Calculated properties

Sr3VSi2O8 (space group P-3m1) by r2SCAN+U → electron density of states mass 0.45 m_e, effective density of conduction states at 300 K 7.7e+18 per cm³, distance to the next conduction band of its spin 0.76 eV, hole mass 7.4 m_e, hole density of states mass 9.4 m_e, effective density of valence states at 300 K 7.3e+20 per cm³